formula  symmetry  method  result
K3Sc3ZrSe8  R-3m  r2SCAN+rVV10 shifted to the HSE06 gap  no(589 nm) 3.04; index of refraction for c-polarized light (589 nm) 2.49
Ca2GaGeN  P2_1/m  r2SCAN shifted to the HSE06 gap  refractive index at 589 nm for light polarized along b 3.93; refractive index at 589 nm at 6° to the c axis 2.93; RI at 589 nm (almost normal to the bc plane) 3.87
La2PdN2  I4/mmm  r2SCAN shifted to the HSE06 gap  no(589 nm) 3.36; index of refraction for c-polarized light (589 nm) 3.29
La2ZnRuO6  R-3  r2SCAN shifted to the HSE06 gap  no(589 nm) 3.88; index of refraction for c-polarized light (589 nm) 4.36
In6TeO12  R-3  r2SCAN shifted to the HSE06 gap  no(589 nm) 2.05; index of refraction for c-polarized light (589 nm) 2.04
Cd3In2F8  C2/m  r2SCAN+rVV10 shifted to the HSE06 gap  refractive index at 589 nm at 41° to the c axis 1.86; 589 nm refractive index along an indicatrix axis inclined at 21° to a 1.88; refractive index at 589 nm for light polarized along b 1.89
Lu2Te5O13  P-1  r2SCAN+rVV10 shifted to the HSE06 gap  refractive index at 589 nm at 41° to the c axis 2.13; real part of the refractive index at 589 nm with the electric field 22° off the b axis 2.16; 589 nm refractive index along an indicatrix axis inclined at 37° to a 2.20
NaGaSbH  P3m1  r2SCAN shifted to the HSE06 gap  no(589 nm) 3.86; index of refraction for c-polarized light (589 nm) 2.69
CsHP2O6  P-1  r2SCAN shifted to the HSE06 gap  real part of the refractive index at 589 nm with the electric field 42° off the b axis 1.51; 589 nm refractive index along an indicatrix axis inclined at 17° to a 1.52; real part of the refractive index at 589 nm with the electric field 48° off the b axis 1.57
TiSnF6  C2/m  r2SCAN shifted to the HSE06 gap  refractive index at 589 nm at 14° to the c axis 1.70; refractive index at 589 nm for light polarized along b 1.71; 589 nm refractive index along an indicatrix axis inclined at 48° to a 1.72
K2Cr3O10  P2_1/c  r2SCAN shifted to the HSE06 gap  refractive index at 589 nm at 16° to the c axis 1.99; refractive index at 589 nm for light polarized along b 2.02; 589 nm refractive index along an indicatrix axis inclined at 56° to a 2.08
Tl2Al2O(PO4)2  P-1  r2SCAN shifted to the HSE06 gap  589 nm refractive index along an indicatrix axis inclined at 28° to a 1.74; refractive index at 589 nm at 46° to the c axis 1.75; refractive index at 589 nm nearly normal to the ac plane 1.79
Ra4CoRe2O12  R-3m  r2SCAN+U shifted to the HSE06 gap  no(589 nm) 2.45; index of refraction for c-polarized light (589 nm) 2.42
Gd2GeBr2  P-3m1  r2SCAN+rVV10 shifted to the HSE06 gap  no(589 nm) 2.04; index of refraction for c-polarized light (589 nm) 3.27
Mn2FeTa6O18  C2/m  r2SCAN+U shifted to the HSE06 gap  refractive index at 589 nm for light polarized along b 2.33; refractive index at 589 nm at 54° to the c axis 2.35; 589 nm refractive index along an indicatrix axis inclined at 20° to a 2.37
RbPbVCl6  P312  r2SCAN+U+rVV10 shifted to the HSE06 gap  no(589 nm) 1.90; index of refraction for c-polarized light (589 nm) 1.77